DFT results

The Al primary knock-on atom (PKA) in Al2O3 (corundum structure, PKA coordinated by 6 O, 190-atom supercell, T = 0 K, recoil direction about 3° from [000-1] and 61° from the direction to a bonded neighbor, impact parameter 0.2 Å with the Al atom 3.8 Å ahead, single trajectory at a PKA energy of 15.7 eV) was studied in r2SCAN molecular dynamics, where its E_pot(t = 37.72 fs) − E_pot(perfect crystal) equals 9.23 eV, its E_pot(t = 53.31 fs) − E_pot(perfect crystal) equals 8.91 eV, its E_pot(t = 82.44 fs) − E_pot(perfect crystal) equals 8.48 eV, its E_pot(t = 119.94 fs) − E_pot(perfect crystal) equals 7.57 eV, its E_pot(t = 182.82 fs) − E_pot(perfect crystal) equals 7.90 eV and its E_pot(t = 272.82 fs) − E_pot(perfect crystal) equals 6.79 eV.
The Ga primary knock-on atom (PKA) in GaP [F-43m] (primary knock-on atom with 4 bonds to P, initial kinetic energy 35.7 eV, directed along [1 1 0.17], 28° from head-on with a bonded neighbor, aimed 0.5 Å wide of the Ga atom 3.8 Å ahead, one 144-atom simulation at 0 K) was studied in DFT (r2SCAN) (remark: not checked against measurements), where its highest potential energy of any trajectory frame, referenced to the ideal crystal equals 26.90 eV.
The Se primary knock-on atom (PKA) in Se2W (2H stacking, PKA with 3 bonded W, 150-atom cell, 0 K, lattice from r2SCAN+rVV10, launched along [-1 0.24 0.76 0.03] (38° from a bonded neighbour), path 1.0 Å from the Se atom 3.1 Å in front, one trajectory with 27.1 eV recoil energy) was studied in r2SCAN molecular dynamics, where its E_pot(t = 61.49 fs) − E_pot(perfect crystal) equals 15.37 eV, its E_pot(t = 93.31 fs) − E_pot(perfect crystal) equals 20.31 eV, its E_pot(t = 141.98 fs) − E_pot(perfect crystal) equals 19.76 eV, its E_pot(t = 206.88 fs) − E_pot(perfect crystal) equals 17.71 eV, its E_pot(t = 311.6 fs) − E_pot(perfect crystal) equals 17.99 eV and its E_pot(t = 463.81 fs) − E_pot(perfect crystal) equals 14.13 eV.
Within DFT (r2SCAN), a recoiling Ga atom in InGaAs2 (CuAu-ordered zinc blende structure, bonded to 4 As, 144-atom cell at 0 K, kicked along [0.32 -1 -0.62], 23° from pointing at a bonded neighbour, on a line that passes 1.0 Å from the As atom 2.3 Å ahead, one trajectory after a recoil of 24.8 eV) (remark: not checked against measurements) is found to have a highest potential energy of any trajectory frame, referenced to the ideal crystal of 20.15 eV.
The O primary knock-on atom (PKA) in GaInO4Zn (layered, Ga/Zn-ordered structure, axes b < a < c, bonded to 2 Ga and 2 Zn, 182-atom cell at 0 K, kicked about 3° off [-100], 58° from pointing at a bonded neighbour, on a line that passes 0.5 Å from the Ga atom 3.9 Å ahead, one trajectory after a recoil of 24.8 eV) was studied in RPBE on r2SCAN geometries (remark: not checked against measurements; may be off, as a trajectory didn't conserve energy well), where its highest potential energy of any trajectory frame, referenced to the ideal crystal equals 18.17 eV.
Within RPBE on r2SCAN geometries, the N primary knock-on atom (PKA) in BN (hexagonal BN structure, bonded to 3 B, 192-atom cell at 0 K, at r2SCAN+rVV10's lattice, kicked about 3° off [-1010], 3° from pointing at a bonded neighbour, on a line that passes 0.1 Å from the B atom 1.4 Å ahead, one trajectory after a recoil of 88.7 eV) (remark: not checked against measurements) is found to have a highest potential energy of any trajectory frame, referenced to the ideal crystal of 57.86 eV.
Within PBEsol on r2SCAN geometries, a recoiling N atom in Si2N2O (sinoite structure, axes c < b < a, bonded to 3 Si, 200-atom cell at 0 K, kicked about 3° off [010], 26° from pointing at a bonded neighbour, on a line that passes 0.6 Å from the N atom 2.8 Å ahead, one trajectory after a recoil of 27.1 eV) (remark: not checked against measurements) is found to have a highest potential energy of any trajectory frame, referenced to the ideal crystal of 19.14 eV.
Within r2SCAN molecular dynamics, a recoiling O atom in HfO2 (monoclinic baddeleyite structure, axes a < b < c, β = 99°, bonded to 3 Hf, 192-atom cell at 0 K, kicked about 3° off [010], 40° from pointing at a bonded neighbour, on a line that passes 1.2 Å from the O atom 2.5 Å ahead, one trajectory after a recoil of 22.6 eV) is found to have an E_pot(t = 314.28 fs) − E_pot(perfect crystal) of 10.95 eV, an E_pot(t = 468.03 fs) − E_pot(perfect crystal) of 9.36 eV and an E_pot(t = 704.27 fs) − E_pot(perfect crystal) of 7.55 eV.